Computed values

HSE run on WF3 (tungsten fluoride) (space group C2/m) finished: computed electronic band gap = 1.06 eV
r²SCAN run on Ba2Ag2O3 (barium silver oxide) (space group C2/m) finished: average nearest-neighbor distance around Ag (CN = 2) = 2.030 Å
PET-MAD-S 1.6 (machine-learned potential) run on PdSi (palladium silicide) (space group Cmcm) finished: formation energy = -0.34 eV/atom; vs measured: PdSi (Pnma): formation enthalpy = -57.8 kJ/mol
HSE run on Ge3TeSe8 (space group R-3m), constrained to the Sn3TeSe8 lattice finished: mean density of states in a window of roughly ±0.4 eV centred on EF = 0.153 states/eV per atom